Q: What does DFT-r2SCAN give for an In atom (bonded to 5 O; 2.75 Å from the defect) at interstitial H (charge +1; as a hydroxyl; nearest metals In at 2.6 Å, Zn at 2.6 Å, Ga at 2.7 Å, In at 2.8 Å and Zn at 2.8 Å) in low-density amorphous InGaZnO$_{4}$ (5.24 g/cm³) (remark: not checked against measurements; a learned potential made the glass; without the cell's charged background, about 0.2 eV higher per unit of positive charge; with the core hole its sign may differ)?
A: The initial-state In 1s core-level shift (CLS) from the mean In binding energy in the defect-free film is 0.45 eV and the initial-state In 1s core-level binding energy shift relative to the same atom in the defect-free structure is 0.29 eV.

Q: What does DFT-r2SCAN give for an In atom (bonded to 5 O; 3.89 Å from the defect) at interstitial H (charge +1; as a hydroxyl; nearest metals Ga at 2.4 Å, In at 2.6 Å, In at 2.9 Å, In at 3.1 Å and In at 3.3 Å) in amorphous indium gallium zinc oxide with an atomic ratio of In:Ga:Zn = 10:1:1 (remark: not checked against measurements; a learned potential made the glass; includes a lasting rearrangement of the glass; without the cell's charged background, about 0.2 eV higher per unit of positive charge; with the core hole its sign may differ)?
A: The initial-state In 1s core-level shift (CLS) from the mean In binding energy in the defect-free film is 0.36 eV and the initial-state In 1s core-level binding energy shift relative to the same atom in the defect-free structure is 0.27 eV.

Q: What does DFT-r2SCAN give for an In atom (bonded to 5 O; 3.94 Å from the defect) at interstitial H (charge -1; as H on metal; nearest metals In at 1.8 Å, In at 2.0 Å, In at 2.5 Å, In at 3.3 Å and In at 3.7 Å) in non-crystalline In$_{2}$O$_{3}$ (remark: not checked against measurements; a learned potential made the glass; usually not the lowest form at this charge; without the cell's charged background, about 0.2 eV higher per unit of positive charge; with the core hole its sign may differ)?
A: The initial-state In 1s core-level shift (CLS) from the mean In binding energy in the defect-free film is 0.29 eV and the initial-state In 1s core-level binding energy shift relative to the same atom in the defect-free structure is -0.24 eV.

Task: estimate the DFT-r2SCAN result for an In atom (bonded to 5 O; 3.84 Å from the defect) at interstitial H (charge -1; as a hydroxyl; nearest metals In at 2.6 Å, In at 2.6 Å, Ga at 2.7 Å, Zn at 2.8 Å and In at 3.1 Å) in amorphous indium gallium zinc oxide with an atomic ratio of In:Ga:Zn = 3:1:2 (remark: not checked against measurements; a learned potential made the glass; it may ionize in a larger cell; metals trap two of the electrons, and in HSE06 such forms are almost never as stable as charge +1; without the cell's charged background, about 0.2 eV higher per unit of positive charge; with the core hole its sign may differ).
Answer: initial-state In 1s core-level shift (CLS) from the mean In binding energy in the defect-free film 0.36 eV and initial-state In 1s core-level binding energy shift relative to the same atom in the defect-free structure 0.04 eV